| crystal | symmetry | case | method | remark | result |
|---|---|---|---|---|---|
| reaction Ir(EtCp)(cod)* → Ir(EtCp)* + cod* on Ir(111) precovered with 1.2 (EtCp) per nm² | - | 1.61 nm² cell, cod: 1,5-cyclooctadiene | optB88-vdW//rev-vdW-DF2 | the same calculation in rev-vdW-DF2 missed its lab check on clean surfaces' barriers; a lower path, on which other bonds change too, may exist; DFT didn't follow the whole path | energy barrier for the surface reaction from the adsorbed initial state 2.18 eV; TS energy vs. gas-phase reactant 0.54 eV |
| amorphous In-Ga-Zn oxide (In:Ga:Zn = 1:4:1) | - | mean spectrum of 8 random O atoms, defect-free, quenched sample 1, 1 eV broadening, energy scale calibrated to ZnO's measured peak | r2SCAN with a full core hole | such values missed their lab check; a learned potential made the glass | oxygen K-edge XAS onset (0.25 Mb cross-section threshold) 532.66 eV; centroid energy of the O K-edge absorption spectrum between 528 and 548 eV 538.62 eV; energy of the absorption maximum in the single-peaked O K-edge spectrum 534.9 eV |
| Cl-covered Ge(001)-2×1 | - | reaction PH3(g) + Cl* → PH2* + HCl(g) (exchange with a surface group; the two bonds swap partners) at a surface Ge atom, 2.56 nm² cell | r2SCAN+rVV10 | - | bond distance of the new P-Ge bond in the product state 2.32 Å |
| amorphous InGaZnO_x (In/Ga/Zn molar ratio 4/2/3) | - | O atom (bonded to 2 In and 2 Zn; 3.18 Å from the defect) at an O vacancy holding one H (charge -1; as H on metal; the missing O was bonded to 1 In, 1 Ga and 2 Zn; nearest metals Ga at 1.7 Å, Zn at 1.9 Å, Zn at 1.9 Å, In at 2.6 Å and Ga at 3.2 Å) | DFT (r2SCAN) | not checked against measurements; a learned potential made the glass; metals trap two of the electrons, and in HSE06 such forms are almost never as stable as charge +1; without the cell's charged background, about 0.2 eV higher per unit of positive charge; with the core hole its sign may differ | initial-state contribution to the O 1s binding energy shift from the average over O atoms in the defect-free film 0.16 eV; initial-state O 1s core-level binding energy shift relative to the same atom in the defect-free structure -0.02 eV |
| InP (indium phosphide) | F-43m, #216 | substitutional Mg on the In site at the P-core 90° Shockley partial, Burgers vector 1/6⟨112⟩, line along ⟨110⟩, glide plane (111), core structure: glide set, with the double-period reconstruction, one defect per 16.7 Å of line | DFT (r2SCAN) | - | d_min(Mg–X) in bulk, X = any neighboring atom, charge state -1 2.53 Å; Löwdin atomic charge on Mg in the bulk (q = -1) 1.43 e |
| a-GeSe | - | reaction Ge-Ge + NH3 → Ge-NH2 + H-Ge of one molecule with one Ge-Ge bond, lowest found in a search over such bonds | PBE0-D3(BJ) on r2SCAN+rVV10 geometries | barely checked against measurements; a learned potential made the glass; probably about 0.2 eV too low, to judge by coupled cluster on molecules | ETS (vs. free gas + empty glass) 1.05 eV |
| amorphous Ga-Zn-O with Ga:Zn = 1:1 | - | Ga atom (bonded to 4 O; 3.10 Å from the defect) at interstitial H (charge -1; as a hydroxyl; nearest metals Zn at 2.2 Å, Zn at 2.5 Å, Ga at 2.7 Å, Ga at 2.8 Å and Ga at 3.0 Å) | DFT (r2SCAN) | such values missed their lab check; a learned potential made the glass; metals trap two of the electrons | quadrupole interaction constant C_Q of the ⁷¹Ga nucleus 33.5 MHz; electric field gradient asymmetry parameter 0.52 |
| amorphous InGaZnO_x (In/Ga/Zn molar ratio 3/2/1) | - | O atom (bonded to 4 In; 2.56 Å from the defect) at an O vacancy holding one H (charge +1; as H on metal; the missing O was bonded to 4 In; nearest metals In at 2.0 Å, In at 2.2 Å, In at 2.2 Å, In at 2.3 Å and Ga at 3.3 Å) | LAK on r2SCAN geometries | such values missed their lab check; a learned potential made the glass | oxygen-17 quadrupolar coupling C_Q 2.32 MHz |